Computed values

| Compound | Case | Method | Remark | Energetically favored charge state with the Fermi level at the top of the valence band of amorphous HfO₂ [e] | Equilibrium defect charge in the n-type limit, EF = EC of amorphous HfO₂ [e] |
|---|---|---|---|---|---|
| interstitial O near the interface of amorphous HfO2 on amorphous SiO2 | 5.3 Å into the amorphous HfO2 from interface 1, bonded to 2 O at charge +2, bonded to 3 Hf at charge -2 | r²SCAN | one site in one model; shallow levels aren't counted; the defect moves or rebonds away from this site | 2 | -2 |